Computed values

Compound; Case; Functional; Remark; Result
amorphous InGaZnO4 of low density (4.75 g/cm³); "Zn atom (neighbours O at 1.81, 1.91 and 1.94 Å; nearest metal Zn at 2.97 Å; 2.58 Å from the defect) at interstitial H (charge +1; as a hydroxyl; nearest metals Ga at 2.5 Å, Ga at 2.5 Å, Zn at 2.6 Å, In at 2.9 Å and In at 3.2 Å)"; LAK on r2SCAN geometries; "such values missed their lab check; a learned potential made the glass; the structure isn't a minimum in HSE06"; "⁶⁷Zn quadrupolar coupling constant C_Q 48.3 MHz; electric-field-gradient (EFG) asymmetry η 0.74"
SiH3Cl/α-cristobalite SiO2(101), single-silanol density 4.9 nm⁻²; molecular adsorbate, areal density 0.61 nm⁻²; r2SCAN+rVV10; -; "q_ads (Bader, net) 0.02 e; VL shift upon adsorption -0.06 eV"